Computed values

N₂TiZr [R-3m]
functional: OFR2
formation energy: -1.9 eV/atom